| Formula | System | Method | Remark | Thermodynamic charge-state transition energy (+6/+5) measured from the valence band top of amorphous HfO₂ [eV] |
|---|---|---|---|---|
| V_O–S complex near the a-HfO₂/a-SiO₂ interface | 1.2 Å deep in a-HfO₂, measured from interface 1 | HISS | one site in one model; a metastable level in HSE06; the passivant doesn't stay bonded at the defect; the defect moves or rebonds away from this site; includes a wider rearrangement of the stack; an unsure charge correction; the same calculation in HSE06 missed its lab check | 3.05 |